r2SCAN meta-GGA gives LaNi4Pt (space group Cmmm) a saturation magnetisation μ_0M_s of 0.23 T and a P(EF) of -54 %.
r2SCAN meta-GGA gives Pd4Pt (space group R-3m) a saturation magnetisation μ_0M_s of 0.32 T and a P(EF) of -59 %.
r2SCAN meta-GGA predicts that PdAlIrO6 (space group P-31c) has a saturation magnetisation μ_0M_s of 0.26 T and a P(EF) of -71 %.
r2SCAN meta-GGA gives Cu2MnS4Zn (space group I-42m) a saturation magnetisation μ_0M_s of 0.24 T and a P(EF) of 100 %.
r2SCAN+U predicts that Fe2O24P6Ti3W (space group P1) has a saturation magnetisation μ_0M_s of 0.10 T.
r2SCAN+U predicts that Br6PuRbY (space group P-31c) has a saturation magnetisation μ_0M_s of 0.19 T.
r2SCAN meta-GGA gives Fe6PdRh5 (space group Immm) a saturation magnetisation μ_0M_s of 1.84 T and a P(EF) of -81 %.
r2SCAN meta-GGA gives AmFrNb2O7 (space group Pmc21) a saturation magnetisation μ_0M_s of 0.41 T.
r2SCAN meta-GGA gives LaCeS2F2 (space group P4mm) a saturation magnetisation μ_0M_s of 0.10 T.
r2SCAN meta-GGA predicts that FeSeTe (space group P2/m) has a saturation magnetisation μ_0M_s of 0.019 T and a P(EF) of -2 %.
r2SCAN meta-GGA predicts that Co3ZnZr8 (space group C222) has a saturation magnetisation μ_0M_s of 0.033 T and a P(EF) of -10 %.
r2SCAN meta-GGA gives Ag2O4Pt (space group C2/m) a saturation magnetisation μ_0M_s of 0.26 T and a P(EF) of -82 %.
r2SCAN+U predicts that KO6PuTi (space group P-31c) has a saturation magnetisation μ_0M_s of 0.081 T.
r2SCAN meta-GGA predicts that V6NiGa (space group Pm-3) has a saturation magnetisation μ_0M_s of 0.32 T and a P(EF) of 40 %.
r2SCAN+U+rVV10 gives Br9Cr2In3 (space group P3m1) a saturation magnetisation μ_0M_s of 0.085 T.
r2SCAN+rVV10 gives GeLa3Sb (space group Cmcm) a saturation magnetisation μ_0M_s of 0.074 T and a P(EF) of 0.0 %.
r2SCAN+rVV10 predicts that Nb3SiTe6 (space group Pnma) has a saturation magnetisation μ_0M_s of 0.017 T and a P(EF) of -8 %.
r2SCAN meta-GGA predicts that Ag2Cl2F (space group Cc) has a saturation magnetisation μ_0M_s of 0.076 T and a P(EF) of -29 %.
r2SCAN+U predicts that F6MoRbTl2 (space group P21/c) has a saturation magnetisation μ_0M_s of 0.18 T.
r2SCAN+U+rVV10 gives AgCl9Cs3Mn2 (space group P-3m1) a saturation magnetisation μ_0M_s of 0.27 T and a P(EF) of 100 %.
r2SCAN meta-GGA predicts that F11Nb2Ra (space group Ibam) has a saturation magnetisation μ_0M_s of 0.047 T and a P(EF) of 100 %.
r2SCAN+U gives AcCoO4Sr (space group Ama2) a saturation magnetisation μ_0M_s of 0.24 T and a P(EF) of 100 %.
r2SCAN+U predicts that Na2Co2MnO6 (space group C2/m) has a saturation magnetisation μ_0M_s of 0.31 T.
r2SCAN meta-GGA predicts that FeMnTiV (space group P4mm) has a saturation magnetisation μ_0M_s of 0.23 T and a P(EF) of -5 %.
r2SCAN meta-GGA predicts that Ge2SnY5 (space group I4/mcm) has a saturation magnetisation μ_0M_s of 0.047 T and a P(EF) of 64 %.
r2SCAN+U predicts that CeCrBO5 (space group C2/c) has a saturation magnetisation μ_0M_s of 0.42 T.
r2SCAN+rVV10 predicts that Am2Cl8Fr3 (space group P-1) has a saturation magnetisation μ_0M_s of 0.32 T and a P(EF) of 100 %.
r2SCAN meta-GGA predicts that AgPd4 (space group Immm) has a saturation magnetisation μ_0M_s of 0.18 T and a P(EF) of -63 %.
r2SCAN+rVV10 predicts that C11H9CuN2O6P (space group P-1) has a saturation magnetisation μ_0M_s of 0.040 T.
r2SCAN meta-GGA gives AgCuO4Rh (space group Imma) a saturation magnetisation μ_0M_s of 0.14 T and a P(EF) of -72 %.
r2SCAN meta-GGA predicts that Ni3Pd2Pt3 (space group C2/m) has a saturation magnetisation μ_0M_s of 0.47 T and a P(EF) of -49 %.
r2SCAN meta-GGA gives C2MgSSc4 (space group P-6m2) a saturation magnetisation μ_0M_s of 0.059 T and a P(EF) of 0.0 %.